First-principles data

r2SCAN+rVV10 gives melt-quenched amorphous TiO2-Nb2O5-Ta2O5 (23.2 mol% Nb2O5 and 9.3 mol% Ta2O5, balance TiO2) (remark: a learned potential made the glass) a dens. of 4.762 g/cm³, an elastic modulus of 99.735 GPa, an average cation CN of 5.612, an average bond length of 1.948 Å and an energy of formation of -3.082 eV atom⁻¹.

r2SCAN with HSE06's shift gives melt-quenched amorphous Ta2O5-HfO2-SiO2 (31.6 mol% Ta2O5 and 15.8 mol% SiO2, balance HfO2) (remark: a learned potential made the glass) a computed optical band gap E_g from the Tauc plot of 4.885 eV and a n (λ = 633 nm) of 2.014.

HSE gives the N self-interstitial (N_i) in melt-quenched amorphous N0.5714Si0.4286 (arithmetic mean over sites) (remark: this method missed its lab check in oxides; a learned potential made the glass; only 2 of 6 sites gave a value) an ε_vert(-3→-2) − E_VBM of 1.18 eV and a vertical trap depth below the conduction band edge for q = -3 → -2 of 2.99 eV.

r2SCAN+D3 predicts that amorphous Ge33As6Te61 (remark: a learned potential made the glass) has a ΔE_f of 0.054 eV atom⁻¹.

a learned potential predicts that melt-quenched amorphous Si0.7Ta0.3OxNy (N/(N+O) = 0.19) has a dens. of 3.941 g/cm³, an atomic density (N) of 67.271 atoms/nm³ and an average cation coordination of 4.284.

r2SCAN+rVV10 predicts that melt-quenched amorphous Se39Ge35Sb26 (remark: a learned potential made the glass) has an average BEC of Ge of 1.57 e, an average BEC of Sb of 1.23 e and an average BEC of Se of -2.18 e.

r2SCAN+rVV10 gives melt-quenched amorphous SiO2-K2O-B2O3 (19.5 mol% K2O and 10.4 mol% B2O3, balance SiO2) (remark: a learned potential made the glass) an average BEC of B of 2.06 e, an average BEC of K of 1.17 e, an average BEC of O of -1.57 e and an average BEC of Si of 3.02 e.

r²SCAN predicts that amorphous Zr93Ta7 oxide (remark: a learned potential made the glass) has a static dielectric constant of 24.382.